Within MACE-MPA-0 (machine-learned potential), NaGaH4 (F-43m) is found to have an energy of formation of -0.10 eV per atom. Within sX-LDA, Y6InBiO2 (Fm-3m) is found to have a computed band gap of 0.00 eV. PtAu2Zn (P4/mmm) was studied in GGA-PBEsol, where its volume equals 15.6 Å³ per atom. Within GGA-PBEsol, TiZr3Mo2C3 (P3m1) is found to have a lowest optical phonon at the zone centre (negative if imaginary) of -42.86 cm⁻¹. LaCuO (P4/nmm) was studied in mBEEF, where its energy of formation equals -1.99 eV per atom. tetragonal KNbO3 (-2% [001] uniaxial strain) was studied in HLE16, where its computed smallest direct gap equals 2.375 eV. Within r²SCAN, RbMg3ZnPAs2 (Pmm2) (remark: without LO-TO splitting) is found to have a top optical phonon of 332 cm⁻¹. Within rev-vdW-DF2, K2NaInBr4 (P2/m) is found to have a computed band gap of 3.00 eV. Within PET-OMAD-S (machine-learned potential), CaAg3Zn2 (Cmmm) is found to have a bulk modulus of 78 GPa. Within r²SCAN, ScTiB4 (Immm) is found to have an energy of formation of -1.00 eV per atom. Within r²SCAN, Tl3NbO4 (Imm2) (remark: without LO-TO splitting) is found to have a top optical phonon of 825 cm⁻¹. LuAuO2 (P63/mmc) was studied in HSE, where its energy of formation equals -2.30 eV per atom. Within PET-OMAD-S (machine-learned potential), Sr2Sn4Sb3As (Cm) (remark: without LO-TO splitting) is found to have a top optical phonon of 159 cm⁻¹. wolframite-type ScTaO4 (P2/c) (under uniaxial strain of +2% in the [100] direction, other dimensions fixed) was studied in GGA-PBEsol, where its static permittivity equals 25.2. Within BLYP, Ru3Ir (Pmm2) is found to have a volume of 14.6 Å³ per atom. ScAgZnSn (Pmmm) was studied in PET-OMat-S (machine-learned potential), where its lowest optical phonon at the zone centre (negative if imaginary) equals 73.27 cm⁻¹. Sr2Ca4TeSe5 (C2) was studied in AM05 (remark: doubtful: it includes the strain energy of another functional's geometry), where its energy of formation equals -1.93 eV per atom. Within r²SCAN, Mg3Zn4O7 (R3m) is found to have a volume of 11.8 Å³ per atom. Within HSE06+BSE, AlBN2 (R3m) (+1% biaxial strain in the (0001) plane) is found to have a refractive index at 589 nm with excitons of 2.285. Within GGA-PBEsol, ordered Sn0.125Ge0.625Si0.25 (Cmm2) ((001) in-plane biaxial strain of +4.5%) (remark: without LO-TO splitting) is found to have a top optical phonon of 348 cm⁻¹. ScCu4Cd (F-43m) (with the lattice vectors of ScCu4In) was studied in r²SCAN (remark: without LO-TO splitting), where its top optical phonon equals 298 cm⁻¹. Pt3Se8 (R-3) was studied in vdW-DF2, where its lowest optical phonon at the zone centre (negative if imaginary) equals 37.31 cm⁻¹. ordered Cs0.5K1.5Te (P-4m2) was studied in TASK, where its mean electron mass equals 0.39 electron masses. LiMgBO3 (P-1) was studied in GGA-PBEsol, where its lowest optical phonon at the zone centre (negative if imaginary) equals 168.4 cm⁻¹, its mean electronic relative permittivity equals 2.768 and its long-wavelength refractive index (mean over directions) equals 1.664.